compound & system & functional & remark & relative energy (bulk P42/mnm rutile plus free NH3 at 0 K taken as zero) [meV per cation] \\
\hline
freestanding rutile-type TiO2 (P42/mnm) nanosheet with (101) faces and a thickness of 6 cation layers & 1 adsorbed NH3 per face in a 2×1 cell (50 Å²) & r2SCAN on r2SCAN+rVV10 geometries & not checked against measurements; these methods wrongly put other TiO2 phases below rutile & 208.2 \\